Calculated properties

freestanding HfO$_2$ membrane with (101) faces and 12 cation layers, derived from the polar oIII polymorph (Pca2_1), polar axis c, bare | r2SCAN+rVV10 (remark: this method missed its lab check; it may have no barrier to the lower form; only metastable) | deviation of the cation interplanar spacing d_7,8 from its bulk value (planes indexed from the surface with positive polarization charge): 1.6 % | deviation of the cation interplanar spacing d_8,9 from its bulk value (planes indexed from the surface with positive polarization charge): 0.8 % | deviation of the cation interplanar spacing d_9,10 from its bulk value (planes indexed from the surface with positive polarization charge): 3.2 % | deviation of the cation interplanar spacing d_10,11 from its bulk value (planes indexed from the surface with positive polarization charge): 7.2 % | deviation of the cation interplanar spacing d_11,12 from its bulk value (planes indexed from the surface with positive polarization charge): -11.8 %
freestanding ZrO$_2$ membrane with (101) faces and 8 cation layers, derived from the polar oIII polymorph (Pca2_1), polar axis c, with 3 H2O taken up on each face and 1 × (H⁺ taken off on the positive face and H⁺ added on the negative face) per 37 Å² cell | r2SCAN+rVV10 (remark: not checked against measurements) | deviation of the cation interplanar spacing d_7,8 from its bulk value (planes indexed from the surface with positive polarization charge): -1.7 %
freestanding Hf$_{0.5}$Zr$_{0.5}$O$_2$ membrane with (011) faces and 8 cation layers, derived from the polar oIII polymorph (Pca2_1), polar axis c, Hf and Zr in alternate planes, with 1 × (F⁻ added on the positive face and O replaced by F on the negative face) per 37 Å² cell | r2SCAN+rVV10 (remark: not checked against measurements) | deviation of the cation interplanar spacing d_7,8 from its bulk value (planes indexed from the surface with positive polarization charge): -9.5 %